Simulation summary

Q: What does GW (G0W0@PBEsol) give for Pb2TiO4 in I4/mmm (at 12 GPa)?
A: The calculated smallest direct gap is 2.199 eV.

Task: estimate the DFT-r2SCAN result for Ba2VO3H in Immm (remark: doubtful).
Answer: hole mass (harmonic mean over directions) 5.546 m_e